According to r2SCAN, the potassium calcium fluoride K4CaF6 [R-3c] has a heat of formation of -3.3 eV atom⁻¹.

According to HSE06, MgGeS3O12 [R3c] has a calculated energy gap of 4.8 eV.

At the r2SCAN level, the lead aluminum tantalum oxide Pb2AlTaO6 [Fm-3m] shows a heat of formation of -2.4 eV atom⁻¹.

At the a learned potential, on slabs that it relaxed and DFT didn't level, the calcium gadolinium zirconium sulfide Ca3Gd10Zr3S24 [P2/m] shows a mean surface energy γ of the equilibrium morphology (slabs relaxed by ML force field, not by DFT) of 0.58 J m⁻², a relative area of the predominant {hkl} family on the equilibrium crystal shape (ECS), from MLIP-optimized slabs without DFT reoptimization of 39 %, a Wulff shape flatness (MLIP-relaxed slabs, no DFT relaxation) of 1.68, an equilibrium crystal shape (ECS) elongation from MLFF-relaxed slabs without DFT relaxation of 1.13 and a sphericity of the equilibrium crystal shape from slabs relaxed with a machine-learning potential rather than DFT of 0.82.

At the r2SCAN level, Hf16AgC12S8 [P2/m] shows a heat of formation of -1.2 eV atom⁻¹.

According to HSE06, K2NiF4-type calcium orthogermanate has a calculated direct gap Eg^dir of 5.61 eV and a bandgap calculated with spin–orbit coupling (SOC) of 5.09 eV.

At the PBEsol against the same mixture relaxed again level, the sodium titanium oxide NaTi5O4 [P-3m1] (compare: mixture) shows a PBEsol energy relative to the mixture of competing phases of 59 meV per atom.

At the r2SCAN level, HfCr2InTl2Se8 [C2/m] shows a bulk elastic modulus of 32 GPa.

At the r2SCAN level, Cu2ZnSiS4 [Pc] shows a mass density of 4.04 g/cc, a ΔE vs. competing phases of -17 meV per atom and an E_coh per atom of 3.90 eV atom⁻¹. In the lab, Cu2ZnSiS4 (α, orthorhombic) shows a density of 3.94 g/cm³ (experimental density).

At the r²SCAN+rVV10 level, a (001)-oriented surface of ZrIn3Sc2CuNa4S12 [P2/m] shows an E_vac − E_VBM of 6.5 eV.

According to r2SCAN, Zn4Ni3Ta3Cs6As10 [P-4m2] has a V/N of 26 Å³/atom.

At the r2SCAN level, Ta3SiN [Cmcm] shows a V/N of 14 Å³/atom.

At the r2SCAN level, Lu12AlZr10O42P [Cm] shows a magnetic moment of 0.0 μB per atom.

According to r2SCAN, Ti2CN [I4_1/amd] has a magnetic moment of 0.0 μB per atom.

According to r2SCAN, a V_N[0] center in lithium scandium hafnium nitride Li2ScHfN3 [P2/m] has a total magnetic moment difference (cell with one vacancy minus perfect cell) of 0.00 μB.

At the r2SCAN level, Ti5C4N [C2/m] shows a calculated energy gap of 0.0 eV.

At the r²SCAN+U level, Ge2V2O7 [C2/c] shows a heat of formation of -2.1 eV atom⁻¹.

According to r2SCAN, ordered Ni2Ge0.5Si0.5 [Pmn2_1] has a heat of formation of -0.4 eV atom⁻¹.

At the PBEsol level, ordered Cs0.75K0.25RaBiTeO6 [P-42m] shows a bulk elastic modulus of 113 GPa.

According to r2SCAN, the (211) surface of Ca3Ir4Ge13 [Pm-3n] has a work function φ of 4.1 eV.

At the r2SCAN level, Hf8N8Te9 [R-3m] shows a heat of formation of -1.2 eV atom⁻¹.

According to r2SCAN, the scandium molybdenum boride ScMo3B8 [Fmmm] has a shear modulus of elasticity of 199 GPa and a modulus of elasticity of 485 GPa.

At the r2SCAN level, a H_i center in intermetallic Y3Co [Pnma] shows a binding energy Eb of one inserted H atom of 0.99 eV, a partial atomic volume of a single added H atom of 4.7 Å^3 and a M_tot(host cell + one H atom) − M_tot(host cell) of 0.08 μB.

According to HSE06, RbB5C7N4 [P3m1] has a calculated energy gap of 0.6 eV.